Y2PtCu3Ga4 (space group P-4m2) by r2SCAN meta-GGA -> mean Bader atomic volume of yttrium 15.8 Å³, mean Bader atomic volume of platinum 23.7 Å³, mean Bader atomic volume of copper 16.3 Å³, mean Bader atomic volume of gallium 16.8 Å³
Sc6RhAg (space group I4/mmm) by r2SCAN meta-GGA -> mean Bader atomic volume of scandium 18.3 Å³, mean Bader atomic volume of rhodium 31.7 Å³, mean Bader atomic volume of silver 28.2 Å³
Zr4In2BN (space group P-3m1) by r2SCAN meta-GGA -> mean Bader atomic volume of zirconium 15.2 Å³, mean Bader atomic volume of indium 29.5 Å³, mean Bader atomic volume of boron 16.4 Å³, mean Bader atomic volume of nitrogen 13.2 Å³
ordered Sr2.5Ca2.5Bi3 (space group Amm2) by r2SCAN+rVV10 -> mean Bader atomic volume of strontium 24.0 Å³, mean Bader atomic volume of calcium 16.8 Å³, mean Bader atomic volume of bismuth 56.0 Å³
Ni2RhTe3 (space group P21/m) by r2SCAN+rVV10 -> mean Bader atomic volume of nickel 12.2 Å³, mean Bader atomic volume of rhodium 16.5 Å³, mean Bader atomic volume of tellurium 28.8 Å³
Li2CuP2O7 (space group C2/c) by r2SCAN+U -> mean Bader atomic volume of lithium 3.1 Å³, mean Bader atomic volume of copper 11.8 Å³, mean Bader atomic volume of phosphorus 2.8 Å³, mean Bader atomic volume of oxygen 17.1 Å³
LaAg4In8 (space group I4/mmm) by r2SCAN meta-GGA -> mean Bader atomic volume of lanthanum 25.6 Å³, mean Bader atomic volume of silver 20.6 Å³, mean Bader atomic volume of indium 23.5 Å³
PtPoBr2 (space group P21/m) by r2SCAN+rVV10 -> mean Bader atomic volume of platinum 21.5 Å³, mean Bader atomic volume of polonium 24.6 Å³, mean Bader atomic volume of bromine 30.6 Å³